Simulation summary

[r²SCAN] As2GeMg2P2Sn in C2: mean distance from P to its 4 nearest neighbours = 2.498 Å, mean distance from As to its 4 nearest neighbours = 2.561 Å
[MS-B86bl] Ta3W2Nb in P4/mmm: calculated band gap = 0.00 eV
[PET-OMAD-S (machine-learned potential)] Pb3SeSnTe3 in P4/mmm: formation energy = -0.38 eV/atom
[BEEF-vdW] zinc diphosphide (ZnP2) in Pna21: formation energy = -0.26 eV/atom [expt.: ZnP2 (phase not stated): formation enthalpy -101.7 kJ/mol (298 K, relative to white phosphorus)]
[rVV10] HfS2Se2Zr in Cm, ε_[010] = +1%, uniaxial: volume = 24.5 Å³/atom
[r²SCAN] AuCuY2 in Fm-3m: formation energy = -0.59 eV/atom
[LDA] V2MoRu in P4/mmm: formation energy = -0.25 eV/atom
[MS-B86bl] Ga2GdIr2 in I4/mmm, ε_[001] = +1%, uniaxial: density of states within about 0.2 eV of the Fermi level = 0.489 states/eV per atom, spin polarisation near the Fermi level = -9.66 %, largest spin moment on one atom = 6.891 μB, energy relative to the unstrained cell = 0.701 meV/atom, uniaxial stress, positive in tension = 0.956 GPa
[MACE-MPA-0 (machine-learned potential)] AlGa3N2Sb2 in P3m1: shear modulus (Hill average) = 12.66 GPa, Young's modulus (Hill average) = 35.30 GPa, elastic constant C11 = 111.9 GPa, elastic constant C12 = 54.20 GPa, elastic constant C13 = 21.52 GPa, elastic constant C33 = 90.96 GPa
[GGA-PBEsol] C2Cr2NNb in Amm2: bulk modulus = 343 GPa
[MS0] uzonite (tetraarsenic pentasulfide) (remark: doubtful: it includes the strain energy of another functional's geometry): formation energy = -0.14 eV/atom
[LDA] HfZr5Rh4Cu2 in I4mm, +4.5% biaxial strain in the (110) plane: density of states within about 0.4 eV of the Fermi level = 0.920 states/eV per atom
[MS-B86bl] GaAlN2 in I-42d: volume = 11.0 Å³/atom
[GGA-PBEsol] ordered Cd0.4Hg0.6S in R3m: formation energy = -0.38 eV/atom
[sX-LDA] BaISe in Immm, at the lattice parameters of BaTeI: calculated smallest direct gap = 2.623 eV
[vdW-DF2] Au2CaMg2 in I4/mmm: volume = 24.2 Å³/atom
[HSE] GaIn5P4Sb2 in C222: volume = 27.5 Å³/atom
[r²SCAN+D3(BJ)] ClHNa2O in P4mm: electron effective mass = 0.45 m_e
[r²SCAN] CaFHO in R3m, +1.6% biaxial (0001) strain at constant perpendicular cell length: lowest optical phonon at the zone centre (negative if imaginary) = 233.7 cm⁻¹, mean electronic relative permittivity = 2.151, long-wavelength refractive index (mean over directions) = 1.466, birefringence (extraordinary less ordinary index) = -0.059
[MS0] BaCa2O3 in Immm: calculated smallest direct gap = 3.252 eV
[optB88-vdW] Al3Cu3Pt2 in P-62m: density of states within about 0.2 eV of the Fermi level = 0.276 states/eV per atom
[r²SCAN0+SOC] Zn4SSe2Te in I-42m, -1% uniaxial strain along [001]: calculated smallest direct gap = 3.247 eV, energy relative to the unstrained cell = 0.376 meV/atom, uniaxial stress, positive in tension = -0.510 GPa
[r²SCAN] MnPt2Sc in I4/mmm, at the lattice parameters of TiMnPt2: density of states within about 0.2 eV of the Fermi level = 0.378 states/eV per atom, mean Fermi velocity = 5.458 10⁵ m/s, spin polarisation near the Fermi level = -31.88 %, largest spin moment on one atom = 4.056 μB
[LDA] CaCP2 in R-3m: lowest optical phonon at the zone centre (negative if imaginary) = 148.3 cm⁻¹